When orthorhombic ordered YSc0.5AlIn1.5N4 (No. 35) is calculated with PBE (remark: doubtful: the gap is so narrow that the bands may be inverted), the electron effective mass m* is 0.06 mₑ.